DFT results

r2SCAN meta-GGA gives KRaBiTeO6 [P4/nmm] a 5s orbital population per Te atom (occupied states) of 0.7, a DOS-weighted average of E − E_VBM over occupied Te 5s states of -9.61 eV, a 5p orbital population per Te atom (occupied states) of 1.3, a DOS-weighted average of E − E_VBM over occupied Te 5p states of -5.41 eV, a 2p orbital population per O atom (occupied states) of 5.1 and a DOS-weighted average of E − E_VBM over occupied O 2p states of -2.36 eV.
r2SCAN meta-GGA predicts that TiRhAu [Imm2, no. 44] has a reflectivity for light of wavelength 450 nm of 58 %, a reflectivity for light of wavelength 550 nm of 56 %, a reflectivity for light of wavelength 633 nm of 52 % and a reflectivity for light of wavelength 650 nm of 52 %.
r2SCAN meta-GGA predicts that AgGaAl2 [C2/c, no. 15] has an EFG V_zz (Al) of -0.63 ×10²¹ V/m², an Al quadrupolar asymmetry parameter η_Q of 0.92, an unsigned quadrupole coupling constant (QCC) of Al of 2.22 MHz and an Al NQR frequency ν_NQR (highest line) of 0.595 MHz.
r2SCAN meta-GGA gives CrNi9Al2 [P4/mmm, no. 123] an imaginary part of the interband dielectric function at 0.5 eV of 60, an imaginary part of the interband dielectric function at 0.75 eV of 58, an imaginary part of the interband dielectric function at 1 eV of 61, an imaginary part of the interband dielectric function at 1.25 eV of 65, an imaginary part of the interband dielectric function at 1.5 eV of 50 and an imaginary part of the interband dielectric function at 2 eV of 29.
r2SCAN meta-GGA gives V4WCr3 [Pmmm, no. 47] a local magnetic moment on W of 0.12 μB.
r2SCAN meta-GGA predicts that CaCu6Ga4 [P-6m2] has a mean Bader atomic volume of calcium of 13.6 Å³, a mean Bader atomic volume of copper of 14.4 Å³ and a mean Bader atomic volume of gallium of 15.9 Å³.
r2SCAN+rVV10 gives BaMgHgCl6 [P312, no. 149] an energy above the convex hull of 59 meV/atom, a cohesive energy of 3.38 eV per atom, a mass per unit volume of 3.74 g/cm3 and a ΔE_f with SOC of -1.972 eV per atom.
r2SCAN meta-GGA gives Ti5MoRh4 [P4/mmm, no. 123] a bulk resistivity times mean free path along the axis where the product is largest of 39.7 ×10⁻¹⁶ Ω m².
r2SCAN meta-GGA gives CaAu2SnGe [P4/nmm, no. 129] a volume-specific absorption cross-section σ_abs/V of a small sphere in H₂O (400–700 nm) of 17 μm²/μm³ and a volume-specific absorption cross-section σ_abs/V of a small sphere in H₂O (700–1350 nm) of 7.4 μm²/μm³.
r2SCAN meta-GGA gives Ta6NbW [Cmmm, no. 65] an avg. Bader charge (Ta) of 0.12 e, an avg. Bader charge (Nb) of 0.24 e and an avg. Bader charge (W) of -0.97 e.
r2SCAN+rVV10 predicts that Rb4Pu3HfSe8 [R-3m, no. 166] has an avg. Bader charge (Rb) of 0.78 e, an avg. Bader charge (Pu) of 1.65 e, an avg. Bader charge (Hf) of 2.11 e and an avg. Bader charge (Se) of -1.27 e.
r2SCAN+rVV10 predicts that Rb2Pd2Hg [R-3m, no. 166] has a reflectivity for light of wavelength 450 nm of 33 %, a reflectivity for light of wavelength 550 nm of 38 %, a reflectivity for light of wavelength 633 nm of 39 % and a reflectivity for light of wavelength 650 nm of 40 %.